Computed values

With r²SCAN+rVV10 shifted to the HSE06 gap, we obtain for FrHoCdSe3 (space group Cmcm) (remark: 4f levels left out) an absorption threshold for vertical transitions at α = 1 μm⁻¹ of 3.08 eV, a calculated blueshift of the absorption onset from the bandgap of 0.11 eV, an absorption threshold for vertical transitions at α = 10 μm⁻¹ of 3.62 eV, a direct contribution to the absorption coefficient at 589 nm of 0.00 per μm and a theoretical maximum power conversion efficiency of a 0.5 μm thick solar cell from direct absorption of 3.9 %.

With r²SCAN shifted to the HSE06 gap, we obtain for Rb3Pa2PuO9 (space group P-3m1) an absorption threshold for vertical transitions at α = 1 μm⁻¹ of 2.88 eV, a calculated blueshift of the absorption onset from the bandgap of 0.02 eV, an absorption threshold for vertical transitions at α = 10 μm⁻¹ of 3.61 eV, a direct contribution to the absorption coefficient at 589 nm of 0.00 per μm and a theoretical maximum power conversion efficiency of a 0.5 μm thick solar cell from direct absorption of 3.2 %.